Simulation summary

| formula | symmetry | theory | result |
|---|---|---|---|
| AlAsGa3N3 | Cm | DFT (r2SCAN) | lattice constant a 11.14 Å; lattice constant b 3.365 Å; lattice constant c 5.851 Å; density 5.437 g/cm³; mean distance to the nearest neighbour 2.006 Å; β of the conventional cell 100.4 ° |
| HfZrGe | P4/nmm | DFT (PBEsol) | lowest optical phonon at the zone centre (negative if imaginary) 100.1 cm⁻¹ |